Calculated properties

CaRuO4 in I41/amd
functional: r2SCAN
CBM effective mass: 9.10 mₑ

Cs$_{3}$TeF$_{8}$ in I-42m
functional: r2SCAN
CBM effective mass: 16.00 mₑ

LiTlO in R-3m
functional: r2SCAN+rVV10
CBM effective mass: 0.89 mₑ

caesium acetylide in P-62m
functional: r2SCAN
CBM effective mass: 0.74 mₑ

CsK2Cu3As2 in R-3m
functional: r2SCAN+rVV10
CBM effective mass: 0.36 mₑ

C6ON2S4F in Cmc21
functional: HSE06
CBM effective mass: 0.83 mₑ

Rb2Sm2PaTe6 in C2/m
functional: r2SCAN+rVV10
CBM effective mass: 2.00 mₑ

Li$_{2}$FeV(P$_{2}$O$_{7}$)$_{2}$ in P1
functional: r2SCAN+U
CBM effective mass: 48.00 mₑ

RbTlHg$_{2}$Se$_{4}$ in I222
functional: r2SCAN+rVV10
CBM effective mass: 0.32 mₑ

Mg3ZnO4 in R-3m
functional: r2SCAN
CBM effective mass: 0.38 mₑ

YOS in Cmce
functional: r2SCAN
CBM effective mass: 0.57 mₑ

CsPuHBr6 in P1
functional: r2SCAN+rVV10
CBM effective mass: 27.00 mₑ

RbNaAu$_{2}$Se$_{2}$ in Amm2
functional: r2SCAN+rVV10
CBM effective mass: 0.40 mₑ

Ce$_{3}$AgS$_{6}$ in Cmc2$_{1}$
functional: r2SCAN
CBM effective mass: 34.00 mₑ

Ca2ZnBiSb in Cmc21
functional: r2SCAN+rVV10
CBM effective mass: 0.32 mₑ

Ca₂CeH₈ in Immm
functional: r2SCAN
CBM effective mass: 25.00 mₑ

Fr$_{2}$TlAlCl$_{6}$ in Fm-3m
functional: r2SCAN+rVV10
CBM effective mass: 0.47 mₑ

Ac(NO$_{3}$)$_{2}$Br in C2/c
functional: r2SCAN
CBM effective mass: 14.00 mₑ

K2PdH4 in I4/mmm
functional: r2SCAN
CBM effective mass: 0.85 mₑ

La(SH)$_{2}$Br in P2$_{1}$/m
functional: r2SCAN
CBM effective mass: 1.60 mₑ

K$_{2}$MgThTe$_{4}$ in P2/m
functional: r2SCAN+rVV10
CBM effective mass: 0.76 mₑ

SrY$_{2}$Si$_{3}$O$_{10}$ in P2$_{1}$/m
functional: r2SCAN
CBM effective mass: 0.49 mₑ

SrPt(SO$_{4}$)$_{2}$ in C2/m
functional: r2SCAN
CBM effective mass: 2.60 mₑ

pyrite-type osmium(IV) sulfide in Pa-3
functional: r2SCAN
CBM effective mass: 0.27 mₑ

K5OBr2Cl in Immm
functional: r2SCAN+rVV10
CBM effective mass: 0.44 mₑ

AgAlP$_{2}$S$_{6}$ in Fdd2
functional: r2SCAN
CBM effective mass: 0.89 mₑ

Sr$_{4}$Sn$_{4}$O$_{11}$ in P1
functional: r2SCAN
CBM effective mass: 0.72 mₑ

Li2NbS3 in P-1
functional: r2SCAN
CBM effective mass: 1.10 mₑ

BiCd$_{2}$SbO$_{6}$ in R3
functional: r2SCAN
CBM effective mass: 0.61 mₑ

Rb$_{2}$CdBr$_{4}$ in P2$_{1}$/m
functional: r2SCAN+rVV10
CBM effective mass: 0.44 mₑ

BaSi$_{7}$P$_{10}$ in P1
functional: r2SCAN
CBM effective mass: 0.39 mₑ

K$_{2}$Cr$_{2}$GeSe$_{6}$ in C2/m
functional: r2SCAN+rVV10
CBM effective mass: 1.50 mₑ